Computed values

r2SCAN with HSE06 band edges predicts that the Oᵢ defect in ilmenite-type calcium metastannate (growth conditions giving the lowest defect formation energy) (remark: further charges may be stable) has a formation energy E_f of the defect with charge +3 for a Fermi level at the top of the valence band of 0.58 eV, a formation energy E_f of the defect with charge +2 for a Fermi level at the top of the valence band of 0.97 eV, a formation energy E_f of the defect with charge +1 for a Fermi level at the top of the valence band of 1.33 eV, a formation energy E_f of the defect with charge 0 for a Fermi level at the top of the valence band of 2.54 eV, a formation energy E_f of the defect with charge -1 for a Fermi level at the top of the valence band of 5.77 eV and a formation energy E_f of the defect with charge -2 for a Fermi level at the top of the valence band of 9.10 eV.
r2SCAN with HSE06 band edges gives the Mgᵢ defect in triclinic MgMoO₄·H₂O (P-1, triclinic) (growth conditions giving the lowest defect formation energy) (remark: further charges may be stable) a formation energy E_f of the defect with charge +2 for a Fermi level at the top of the valence band of -4.10 eV, a formation energy E_f of the defect with charge +1 for a Fermi level at the top of the valence band of -0.06 eV and a formation energy E_f of the defect with charge 0 for a Fermi level at the top of the valence band of 4.69 eV.
r2SCAN with HSE06 band edges predicts that the Hᵢ defect in chalcopyrite cadmium silicon diarsenide (growth conditions giving the lowest defect formation energy) has a formation energy E_f of the defect with charge +1 for a Fermi level at the top of the valence band of 0.92 eV and a formation energy E_f of the defect with charge -1 for a Fermi level at the top of the valence band of 2.60 eV.
r2SCAN+rVV10 with HSE06 band edges gives Nd on Hg's site in HgZnSe2 (I-42d) (in the growth that favours it most) a formation energy E_f of the defect with charge +1 for a Fermi level at the top of the valence band of 0.56 eV and a formation energy E_f of the defect with charge 0 for a Fermi level at the top of the valence band of 1.56 eV.
r2SCAN with HSE06 band edges gives the Csᵢ defect in monoclinic CsSm(CO₃)₂ (C2/c, monoclinic) (growth conditions giving the lowest defect formation energy) (remark: further charges may be stable) a formation energy E_f of the defect with charge +1 for a Fermi level at the top of the valence band of -0.23 eV.
r2SCAN with HSE06 band edges predicts that the Si_O defect in alpha-aluminium oxide (growth conditions giving the lowest defect formation energy) (remark: further charges may be stable) has a formation energy E_f of the defect with charge +2 for a Fermi level at the top of the valence band of -0.53 eV, a formation energy E_f of the defect with charge +1 for a Fermi level at the top of the valence band of 4.29 eV, a formation energy E_f of the defect with charge 0 for a Fermi level at the top of the valence band of 9.35 eV, a formation energy E_f of the defect with charge -1 for a Fermi level at the top of the valence band of 14.97 eV and a formation energy E_f of the defect with charge -2 for a Fermi level at the top of the valence band of 21.76 eV.
r2SCAN with HSE06 band edges predicts that O vacancy in RbSmO2 (R-3m) (in the growth that favours it most) (remark: further charges may be stable) has a formation energy E_f of the defect with charge +2 for a Fermi level at the top of the valence band of -4.21 eV, a formation energy E_f of the defect with charge +1 for a Fermi level at the top of the valence band of -1.52 eV and a formation energy E_f of the defect with charge 0 for a Fermi level at the top of the valence band of 2.70 eV.
r2SCAN with HSE06 band edges gives the Hᵢ defect in monoclinic cobalt diarsenide (P2₁/c, monoclinic) (growth conditions giving the lowest defect formation energy) a formation energy E_f of the defect with charge +1 for a Fermi level at the top of the valence band of 1.23 eV and a formation energy E_f of the defect with charge 0 for a Fermi level at the top of the valence band of 1.50 eV.
r2SCAN with HSE06 band edges gives the Zn_Ta defect in tri-alpha-PbO2-type zinc tantalate (4c site (0, 0.78, 0.25), most favorable growth conditions for this defect) (remark: further charges may be stable) a formation energy E_f of the defect with charge -1 for a Fermi level at the top of the valence band of 6.96 eV, a formation energy E_f of the defect with charge -2 for a Fermi level at the top of the valence band of 6.97 eV and a formation energy E_f of the defect with charge -3 for a Fermi level at the top of the valence band of 7.96 eV.
r2SCAN+rVV10 with HSE06 band edges predicts that interstitial Ag in chalcopyrite AgInSe2 (I-42d) (in the growth that favours it most) has a formation energy E_f of the defect with charge +1 for a Fermi level at the top of the valence band of 0.16 eV and a formation energy E_f of the defect with charge 0 for a Fermi level at the top of the valence band of 1.08 eV.
r2SCAN with HSE06 band edges gives Ga vacancy in Pr4Ga2O9 (P21/c) (site 4e at 0.28 0.69 0.87, in the growth that favours it most) (remark: further charges may be stable) a formation energy E_f of the defect with charge +1 for a Fermi level at the top of the valence band of 2.59 eV, a formation energy E_f of the defect with charge 0 for a Fermi level at the top of the valence band of 4.03 eV, a formation energy E_f of the defect with charge -1 for a Fermi level at the top of the valence band of 6.42 eV, a formation energy E_f of the defect with charge -2 for a Fermi level at the top of the valence band of 8.86 eV and a formation energy E_f of the defect with charge -3 for a Fermi level at the top of the valence band of 11.07 eV.
r2SCAN with HSE06 band edges gives Li on Mg's site in Mg2HgZnS4 (I-42m) (in the growth that favours it most) (remark: further charges may be stable) a formation energy E_f of the defect with charge +1 for a Fermi level at the top of the valence band of 0.41 eV and a formation energy E_f of the defect with charge -1 for a Fermi level at the top of the valence band of 1.74 eV.
r2SCAN with HSE06 band edges gives the V_C defect in hexagonal Al₃BC₃ (P6₃cm, hexagonal) (6c site (0.33, 0, 0.02), most favorable growth conditions for this defect) (remark: further charges may be stable) a formation energy E_f of the defect with charge +2 for a Fermi level at the top of the valence band of 0.39 eV, a formation energy E_f of the defect with charge +1 for a Fermi level at the top of the valence band of 1.69 eV, a formation energy E_f of the defect with charge 0 for a Fermi level at the top of the valence band of 3.49 eV, a formation energy E_f of the defect with charge -1 for a Fermi level at the top of the valence band of 5.96 eV and a formation energy E_f of the defect with charge -2 for a Fermi level at the top of the valence band of 9.03 eV.
r2SCAN+rVV10 with HSE06 band edges gives Br on Cl's site in C11H16Cl3N5Pd (P-1) (site 2i at 0.28 0.17 0.53, in equilibrium with the phases into which the crystal would decompose) a formation energy E_f of the defect with charge 0 for a Fermi level at the top of the valence band of -0.02 eV.
r2SCAN+rVV10 with HSE06 band edges gives the Sn_Te defect in rhombohedral germanium(II) telluride (growth conditions giving the lowest defect formation energy) a formation energy E_f of the defect with charge +2 for a Fermi level at the top of the valence band of 2.61 eV, a formation energy E_f of the defect with charge 0 for a Fermi level at the top of the valence band of 1.90 eV, a formation energy E_f of the defect with charge -1 for a Fermi level at the top of the valence band of 1.90 eV and a formation energy E_f of the defect with charge -2 for a Fermi level at the top of the valence band of 1.90 eV.
r2SCAN+rVV10 with HSE06 band edges predicts that interstitial H in KSb (P21/c) (in the growth that favours it most) has a formation energy E_f of the defect with charge +1 for a Fermi level at the top of the valence band of 0.87 eV, a formation energy E_f of the defect with charge 0 for a Fermi level at the top of the valence band of 1.73 eV and a formation energy E_f of the defect with charge -1 for a Fermi level at the top of the valence band of 2.31 eV.